First-principles data

first transition state in the aqueous oxidation of the Ge-Si bond of GeH-Si at a corner of a ten-atom cage cut from silicon and capped with H, as on a (111) face, with Si elsewhere (a cluster model of SiGe) by H2O2, 3 further explicit waters, etchant at 1 mol/L, multistep oxidation; at this point: Si-O forms and 2 H transfers / B3LYP-D4/C-PCM / Ge-Si distance (bond to the leaving group): 2.565 Å / magnitude of the imaginary frequency: 494 cm-1
the intermediate in the aqueous cleavage of the Ge-Si bond of Ge(OSiH3)2(SiH3)-SiH3 (a cluster model of SiGe under its native oxide) by HF, 3 further explicit waters, etchant at 1 mol/L, associative path; at this point: adduct / B3LYP-D4/C-PCM / Ge-Si distance (bond to the leaving group): 2.388 Å / Ge-F distance (new bond): 2.157 Å / angle between the new bond and the bond to the leaving group: 82 degrees